[HSE06 on r²SCAN geometries] low-density amorphous InGaZnO₄ (5.53 g/cm³), O atom (bonded to 4 In; 3.16 Å from the defect) at an O vacancy holding two H (charge 0; as two H on metals; the missing O was bonded to 2 In and 2 Zn; nearest metals In at 2.0 Å, Zn at 2.2 Å, In at 2.3 Å, Zn at 2.5 Å and Zn at 3.5 Å) (remark: such values missed their lab check; a learned potential made the glass; the sign means little, as η is near 1): quadrupole coupling C_Q of ¹⁷O = -1.61 MHz